Ga$_2$Sb$_2$Se$_3$Te$_3$ in P2/m, monoclinic / HSE06+D3(BJ) / calculated energy gap 0.00 eV